First-principles data

(110)-oriented cubic HoH$_{2}$ surface, HoH$_{2}$-terminated, with HoH$_{2}$ beneath; r2SCAN; surface energy per unit area: 1.28 J m-2
bismuth niobium oxide Bi$_{3}$NbO$_{7}$ (C222$_{1}$), (010) slab, terminated by O (out of 4 O), with 2 Bi, 3 O (out of 4 O) and 2 O beneath; r2SCAN; displacement of surface oxygen atoms away from the middle of the slab: -0.49 Å